First-principles data

the Wannier-Mott model (on r2SCAN's masses and permittivity) run on Sr₂HfTiO₆ in No. 225 finished: excitonic binding energy EB from the Mott–Wannier model = 0.261 eV, exciton Bohr radius (Wannier-Mott model) = 5.8 angstrom
the Wannier-Mott model (on r2SCAN's masses and permittivity) run on LaTiSbO₆ in No. 149 finished: excitonic binding energy EB from the Mott–Wannier model = 0.559 eV, exciton Bohr radius (Wannier-Mott model) = 3.0 angstrom